First-principles data

With DFT-HSE06, we obtain for W on Al's site in wurtzite AlN (P63mc) (charge +2, spin 1/2, about Cs symmetry, nucleus: N with 1 W at 1.94 Å and 3 Al at 1.94 to 1.95 Å, 1.94 Å from the atom with the most spin) a ¹⁴N A-tensor eigenvalue of smallest magnitude of -5.02 MHz, an intermediate-magnitude principal value of the ¹⁴N hyperfine tensor of -5.09 MHz, a largest-magnitude principal component of the nitrogen-14 hyperfine interaction of 5.63 MHz and a core-polarization contribution to the ¹⁴N isotropic hyperfine coupling constant of -2.15 MHz.